DFT results

Q: What does DFT (LDA) give for L12 Ni3Sn [Pm-3m] (remark: doubtful: the average over energy may be far from the value at the Fermi level itself, and can even change the other way)?
A: The density of states N(E) averaged over approximately E<sub>F</sub> ± 0.4 eV is 0.880 states/eV per atom.

Task: estimate the DFT-PBEsol result for Y substituting for Ca in CaSc2Pt3 [P4/mmm] (1 in 4).
Answer: density of states N(E) averaged over approximately E<sub>F</sub> ± 0.4 eV 0.517 states/eV per atom

Q: What does DFT-PBEsol give for a germanium substitutional on indium (Ge<sub>In</sub>) (site 2 of 2) in ordered In<sub>0.5</sub>Ga<sub>0.5</sub>Sb [R3m] (1 in 8)?
A: The density of states N(E) averaged over approximately E<sub>F</sub> ± 0.4 eV is 0.132 states/eV per atom.

Task: estimate the SCAN+rVV10 result for BiCs<sub>4</sub>SbO<sub>5</sub> [Cm] (remark: doubtful: it includes the strain energy of another functional's geometry).
Answer: E<sub>f</sub> -1.58 eV per atom

Q: What does vdW-DF-cx give for the (0001) Ir<sub>2</sub>Sc<sub>4</sub>Si surface [R-3m] (14.6 Å film) (remark: doubtful: it includes the strain energy of another functional's geometry)?
A: The γ<sub>surf</sub> is 1.40 J m-2.

Q: What does DFT-HSE06 give for the (010) CuLa<sub>6</sub>Se<sub>5</sub> surface [C2/m] (19.1 Å film)?
A: The work function Φ is 2.60 eV.

Task: estimate the PBEsol+DMFT result for a niobium substitutional on bismuth (Nb<sub>Bi</sub>) (site 1 of 2) in TaBiO<sub>4</sub> [P-1] (1 in 4).
Answer: long-time d-shell moment in the paramagnet (maximum over sites) 1.824 μB and largest instantaneous d-shell moment m<sub>inst</sub> 2.083 μB

Task: estimate the TM result for a zirconium substitutional on zinc (Zr<sub>Zn</sub>) in stannite-type ZnCu<sub>2</sub>SiTe<sub>4</sub> (1 in 5).
Answer: net spin magnetic moment per cell 0.000 μB and largest atomic spin magnetic moment 0.004 μB